Simulation summary

[rev-vdW-DF2] ZrSnS4, two-dimensional (2D) nanosheet, uniaxially strained in-plane by +2.4%, normal to a shortest lattice vector: ionisation energy = 6.68 eV
[revPBE] MnFePtNi9 in P4mm: calculated Eg = 0.00 eV
[PET-OMat-S (machine-learned potential)] CsTiF3 in Pm-3m: V/N = 16.5 Å³ per atom
[PBEsol] beta-Si3N4 in P63/m: static dielectric constant ε0 = 8.2; vs measured: static permittivity = 7.9 (ceramic, hot-pressed, at 10 GHz)
[HSE06@PBE] InGaSe2, two-dimensional (2D) nanosheet, uniaxial Δa/a0 = -1%, with a the shortest lattice vector: calculated minimum direct band gap = 2.494 eV
[PBE] InHgAsS3 in Cc: formation energy from the elements = -0.15 eV atom⁻¹
[PBE+D2] MnTiCl6, two-dimensional (2D) nanosheet: highest spin magnetic moment among all atomic sites = 4.199 μB
[HSE06@PBE] tetragonal barium dioxide: calculated Eg = 3.97 eV